Computed values

Formula  Symmetry  System  Method  Result
Pd3TeS3Se2  #8  in the unit cell of Pt3TeS3Se2  HSE06+D3(BJ)  computed band gap 0.00 eV
InGaAl2N4  R-3m  -  PBEsol  volume 9.6 Å³/atom